formula, system, theory, remark, electric quadrupole coupling constant C_Q of the O-17 nucleus [MHz]
amorphous form of InGaZnO4, "O atom (bonded to 2 In and 1 Ga at 1.81 to 2.32 Å), defect-free, melt-quenched sample 5", r2SCAN with semicore states, such values missed their lab check; a learned potential made the glass, -4.79